Calculated properties

orthorhombic AlBNAs (Pmm2, #25) was studied in revPBE (remark: doubtful: it includes the strain energy of another functional's geometry), where its energy of formation equals -0.13 eV per atom.

trigonal VTiS₃Se (P3m1, #156) was studied in PBE+D3(BJ), where its energy of formation equals -1.04 eV per atom.